First-principles data

When TiErGe (001) in #129 (Er termination above Ge) is calculated with DFT-r2SCAN, the work function is 2.80 eV.
We ran DFT-r2SCAN on AlNi2ScY (101) in #44 (Y termination above 2 Ni) and found that its work function is 2.50 eV.
We ran DFT-r2SCAN on NiAs-type SnIr (10-11) in #194 (Ir termination above Sn) and found that its work function is 4.68 eV.
When NiNbTe5 (041) in #63 (half a layer of Te termination above half a layer of Te, Te, Nb, NiTe (out of NiTe2) and Nb) is calculated with r2SCAN+rVV10, the work function is 4.87 eV.
When Al21Pd8 (101) in #88 (Al termination above PdAl2) is calculated with DFT-r2SCAN, the work function is 4.25 eV.
When Sn6Mn6Hf (10-10) in #191 (2 Sn termination above 4 Mn) is calculated with DFT-r2SCAN, the work function is 4.41 eV.
When Hg2Sr3 (110) in #127 (Hg termination above 2 Sr) is calculated with DFT-r2SCAN, the work function is 2.84 eV.
When Pt2B (10-10) in #194 (Pt2B termination above Pt2B) is calculated with DFT-r2SCAN, the work function is 5.43 eV.
When Mg4CaSi3 (100) in #123 (Mg2Si2 termination above CaMg2Si) is calculated with DFT-r2SCAN, the work function is 3.94 eV.
We ran DFT-r2SCAN on AlCe3C (110) in #221 (2 Ce termination above CeAlC) and found that its work function is 2.54 eV.
We ran DFT-r2SCAN on the (011) surface of Sc2ZrN3 in Immm (ending in half a plane of Sc over N and Sc) and found that its work function is 2.24 eV.
We ran r2SCAN+rVV10 on AuPd3Ba2Sb4 (001) in #115 (Pd termination above 2 Sb) and found that its work function is 4.64 eV.
We ran DFT-r2SCAN on Al2Au2Sm (100) in #129 (Al2Au2Sm termination above Al2Au2Sm) and found that its work function is 4.23 eV.
When the (11-2) surface of La5Ti2O12 in C2/m (ending in O over O) is calculated with DFT-r2SCAN, the work function is 5.80 eV.
When Cu2MgY (10-10) in #194 (half a layer of Mg termination above YCu2) is calculated with DFT-r2SCAN, the work function is 3.37 eV.
We ran DFT-r2SCAN on the (101) surface of NiPt2 in I4/mmm (ending in Pt over Pt) and found that its work function is 5.12 eV.
When AgPt2Pd3 (001) in #123 (Ag termination above Pd) is calculated with DFT-r2SCAN, the work function is 4.34 eV.
When AgCu3Sc4 (101) in #123 (Sc termination above Sc) is calculated with DFT-r2SCAN, the work function is 3.42 eV.
When Zr6CO (10-10) in #163 (half a layer of Zr4O2 termination above Zr4C) is calculated with DFT-r2SCAN, the work function is 3.26 eV.
We ran DFT-r2SCAN on Nb3B3C (001) in #63 (Nb3B3C termination above Nb3B3C) and found that its work function is 4.02 eV.
We ran r2SCAN+rVV10 on MoSnO2 (11-1) in #12 (O termination above SnMo) and found that its work function is 3.61 eV.
We ran r2SCAN+rVV10 on Bi4Ca10O3 (001) in #139 (CaBi termination above O) and found that its work function is 2.50 eV.
When PtMgNd (11-20) in #189 (half a layer of Mg termination above 2 Nd) is calculated with DFT-r2SCAN, the work function is 2.76 eV.
When SnAg3Ca4 (0001) in #166 (Ag termination above Ca, Ag, Ca and Ag) is calculated with DFT-r2SCAN, the work function is 3.26 eV.
We ran DFT-r2SCAN on Al2ZnPt2 (10-10) in #164 (half a layer of Zn termination above PtAl) and found that its work function is 4.21 eV.
When Zn4Ba3Si2 (20-1) in #12 (half a layer of Zn termination above Zn) is calculated with DFT-r2SCAN, the work function is 3.16 eV.
We ran DFT-r2SCAN on SnRhS (010) in #14 (SnS termination above Rh) and found that its work function is 4.68 eV.
We ran DFT-r2SCAN on Al10Fe2Ce (111) in #63 (2 Al termination above 2 Al and CeAl) and found that its work function is 4.03 eV.
We ran DFT-r2SCAN on the (101) surface of ErCu2Si2 in I4/mmm (ending in Er over Cu) and found that its work function is 2.61 eV.
When the (0001) surface of Zr10Ga6N in P-31m (ending in 3 Ga over 3 Zr) is calculated with DFT-r2SCAN, the work function is 4.27 eV.
When InTiNi2 (111) in #225 (half a layer of Ni termination above Ti) is calculated with DFT-r2SCAN, the work function is 4.08 eV.
When IrLaSi (111) in #198 (3 La termination above 3 Ir) is calculated with DFT-r2SCAN, the work function is 2.56 eV.